DFT results

Task: estimate the PBEsol ΔSCF on r²SCAN+rVV10 geometries result for a surface Hf atom (bonded to 6 O, and to O of the adsorbate; 2.0 Å below the adsorbate-free surface's top heavy atom) beside intact adsorbed EtOH on HfO2(-111) (monoclinic, hydroxylated, 2.3 terminal OH + 2.3 bridging OH + 2.3 H2O per nm²) (surface coverage 0.76 nm⁻²) (remark: its lab check passed, but had no case like this; its calibration, in a metal, may not carry over; less sure for a transition metal in a compound).
Answer: Hf 4f7/2 binding energy (referenced to the vacuum level of the adsorbate-free surface, calibrated to one measured line) 20.74 eV